Simulation summary

Crystal, Functional, Remark, Result
film of NiSb2(101) [Pnnm] on Na3OCl(100) [Pm-3m], r²SCAN+rVV10, this method failed a lab check: work of separation, work of interfacial separation 1.02 J/m^2
film of VP(10-10) [P63/mmc] on BAs(110) [F-43m], r²SCAN+rVV10, this method failed a lab check: work of separation, work of interfacial separation 1.55 J/m^2
F-43m InP(110) on Pnma NdScO3(001), r²SCAN+rVV10, -, work of interfacial separation 1.33 J/m^2; minimum interfacial distance 2.15 Å; interfacial dipole 1.36 eV
"film of LiPb(11-20) [R-3m] on GdTaO4(001) [P2/c], lattice match 3", r²SCAN+rVV10, this method failed a lab check: work of separation, work of interfacial separation 0.939 J/m^2